Calculated properties

| Formula | Space group | Theory | Remark | Calculated band gap by G0W0, before the exciton [eV] |
|---|---|---|---|---|
| MgGeAs2 | I-42d | G₀W₀@r2SCAN, before the exciton | - | 1.70 |
| thoreaulite (SnTa₂O₆) | - | G₀W₀@r2SCAN, before the exciton | - | 3.76 |
| NaNd(CO₃)₂ | Pmc2₁ | G₀W₀@r2SCAN, before the exciton | 4f levels left out | 8.17 |
| scheelite calcium tungsten oxide | - | G₀W₀@r2SCAN, before the exciton | - | 6.74 |
| Li2TaNbO6 | R3 | G₀W₀@r2SCAN, before the exciton | - | 5.51 |
| δ-strontium metasilicate | - | G₀W₀@r2SCAN, before the exciton | - | 7.56 |
| Ca2SnO4 | Pbam | G₀W₀@r2SCAN, before the exciton | - | 5.23 |
| thortveitite-type indium disilicate | - | G₀W₀@r2SCAN, before the exciton | - | 5.71 |
| WMo₃Se₈ | P6̄m2 | G₀W₀@r2SCAN, before the exciton | - | 1.30 |
| Ba2V2O7 | P-1 | G₀W₀@r2SCAN, before the exciton | - | 6.05 |
| Ga(NO₂)(NO₃)₄ | C2 | G₀W₀@r2SCAN, before the exciton | - | 6.25 |
| Zr2N2S | P63/mmc | G₀W₀@r2SCAN, before the exciton | - | 1.51 |